When the reaction HfCl4 → HfCl3* + Cl* at a full inhibitor layer of CF3COOH (bound by CF3COOH → C2OF3* + O* + ½ H2; 3.4 per nm²) on bare W(110) (1.48 nm² cell) is calculated with rev-vdW-DF2//r²SCAN+rVV10 (remark: not checked against measurements), the reaction energy (from the separated reactants to the adsorbed products) is -1.34 eV.
When the reaction tmm* → CH2CCH2* + CH2* on Cu(111) (tmm: trimethylenemethane) is calculated with optB88-vdW//rev-vdW-DF2 (remark: not checked against measurements), the reaction energy (each species adsorbed separately) is 1.94 eV.
When the dissociation of adsorbed Co(NO) into adsorbed Co and adsorbed NO on the Si-terminated CoSi2(111) surface is calculated with optB88-vdW//rev-vdW-DF2 (remark: this method puts whole depositions too far uphill), the reaction energy (each species adsorbed separately) is 1.01 eV.
We ran RPBE//rev-vdW-DF2 on the reaction TiCpCl3* + Si* → TiCpCl2* + SiCl* on Si-terminated C54-TiSi2(111) (remark: this method puts whole depositions too far uphill; the surface itself rearranges) and found that its reaction energy (each species adsorbed separately) is 0.17 eV.